Simulation summary

Sb2STe2 in R3m, 2D slab, thickness of 2 layers / MACE-MPA-0+D3(BJ) (machine-learned potential) / cleavage energy 0.53 J/m²
Al4SbPAs2 in Pm, neutral interstitial Li atom (Li(i)), 32-atom supercell, elemental reference states / PBEsol / formation energy 0.13 eV